First-principles data

With r2SCAN+D4, we obtain for TiH2Se3 in P21 an energy of formation of -0.61 eV/atom.
With GGA-PBEsol, we obtain for PtMo in Pmma a resistivity at 300 K of a square wire 8 nm wide of 20.3 μΩ cm.
Calculations on PtSbS in P213 with r²SCAN yield a net moment of 0.00 μB/atom.
With GGA-PBEsol, we obtain for Li2Pt2H3 in Pmmm a phonon-limited resistivity at 300 K along the best direction of 2.41 μΩ cm, a ratio of the highest to the lowest resistivity by direction of 2.80, a phonon-limited resistivity at 77 K by Ziman's formula of 0.41 μΩ cm, a rise of the phonon-limited resistivity with temperature at 300 K of 0.485 % per K, a Drude lifetime of the electrons at 300 K of 18.9 fs and a plasma energy in PBEsol of 7.95 eV.
Calculations on thallium zirconium chloride in P21/c with r2SCAN+rVV10 yield an energy of formation of -1.82 eV/atom.
Calculations on cesium tetrabromomercurate(II) in Pnma with the Bethe-Salpeter equation (on r2SCAN's bands) yield a total oscillator strength of the first bright exciton of 0.81 per nm³, a height of the lowest singlet exciton above the lowest triplet of 499.3 meV, a best-polarised oscillator strength of the first bright exciton of 2.4 per nm³, a binding energy of the lowest singlet exciton by the Bethe-Salpeter equation of 0.901 eV, a height of the first bright exciton above the lowest singlet of 0.000 meV and a separation of the lowest singlet from the first that isn't dark of 0.000 meV.
Calculations on Cu2BaGe2 in I4/mmm with r²SCAN yield a volume of 20.1 Å³/atom.
With PBEsol, fully quasi-harmonic, we obtain for YbPdTl in P-62m a mean linear thermal expansion at 300 K in the full quasi-harmonic approximation by PBEsol of 17.0 10⁻⁶/K.
With r2SCAN+rVV10, we obtain for Ir2KTe2 in I4/mmm (NSP calculation) a volume of 24.6 Å³/atom.
With HSE, we obtain for LiGe2N3 in Cmc21 an energy of formation of -0.37 eV/atom.
With r²SCAN, we obtain for Nb2BiYO8 in C2 (remark: without LO-TO splitting) a top optical phonon of 791 cm-1.
With r2SCAN+rVV10, we obtain for half-Heusler IrZrSb a density-of-states mass of the electrons of 0.94 mₑ, an electron mass in the lightest direction of 0.44 mₑ, an electron mass in the heaviest direction of 0.44 mₑ, an electrons' distance to the next band at their edge of 0.19 eV, a density-of-states mass of the holes of 2.21 mₑ and a hole mass in the lightest direction of 0.59 mₑ.
Calculations on HgNaBS3 in P-6c2 with r2SCAN+rVV10 yield a density of 4.14 g/cm³, an energy above competing phases of 21 meV/atom and a cohesive energy of 3.56 eV/atom.
With DD-r2SCANH with spin-orbit coupling, we obtain for Hg5Ca7O6Br12 in Pm an excess of the least direct gap over the band gap by DD-r2SCANH of 0.00 eV.
Calculations on TlPd2Ho in Fm-3m with r²SCAN (remark: 4f levels left out) yield a theoretical band gap of 0.00 eV.
Calculations on TiRuP in P-62m with r²SCAN yield an energy of formation of -1.10 eV/atom.